r2SCAN gives a freestanding 2.9-nm-thick (110)-oriented thin film of Mo (Im-3m, #229) (13 atomic planes, ordered array of 7.1 H adatoms per nm² on the upper surface) (remark: this method missed its lab check on elements' work functions) an average work function of the top and bottom surfaces of 4.56 eV. RPBE on rescaled r2SCAN geometries predicts that a free-standing 3.99 nm thick (111) film of CoSi2 (Fm-3m) (39 atomic layers, both faces Si-terminated and cut 0.77 Å above the next Co layer) (remark: this method missed its lab check on elements' work functions) has a work function of 4.99 eV. r2SCAN+rVV10 gives pseudomorphic Co on Pt(100) (3 monolayers) (remark: the program warned about an electronic state) a work function of 4.06 eV, a shortest adlayer–Pt(substrate) interatomic distance, first adlayer of 2.60 Å, a QTAIM (Bader) charge per atom of the first layer of 0.29 e, a magnitude of the Hirshfeld spin moment per top-layer atom of 2.01 μ_B and a d-band center (ε$_{d}$) of the topmost layer relative to E$_{F}$ of -1.81 eV. rev-vdW-DF2 predicts that atomic N adlayer on Rh(211) (periodic surface cell of 1.07 square nanometres) has a work function Φ at 7.5 nm⁻² of 5.86 eV and a Δq$_{Bader}$ per adsorbate (mean, negative for electron gain) at 7.5 nm⁻² of -0.69 e. r2SCAN gives a freestanding 0.64-nm-thick (0001)-oriented thin film of Ru (P6$_{3}$/mmc, #194) (thickness of 3 atomic planes) (remark: this method missed its lab check on elements' work functions) a work function of 4.96 eV. r2SCAN+rVV10 predicts that pseudomorphic copper on cobalt (0001) (1 ML) has a work function of 5.07 eV, a shortest adlayer–Co(substrate) interatomic distance, first adlayer of 2.53 Å, a QTAIM (Bader) charge per atom of the first layer of -0.05 e, a magnitude of the Hirshfeld spin moment per top-layer atom of 0.02 μ_B and a d-band center (ε$_{d}$) of the topmost layer relative to E$_{F}$ of -2.69 eV. RPBE on rescaled r2SCAN geometries gives a freestanding NW (wire axis ∥ [110], D = 0.95 nm) of WSi$_{2}$ (I4/mmm, #139) (24 atoms per unit cell, composition W$_{8}$Si$_{16}$) (remark: this method missed its lab check on elements' work functions; partly reconstructed from the ideal cut) a work function of 4.24 eV. r2SCAN gives a freestanding NW (wire axis ∥ [100], D = 1.31 nm) of Ag (Fm-3m, #225) (32 atoms/cell) (remark: this method missed its lab check on elements' work functions) a work function of 4.13 eV.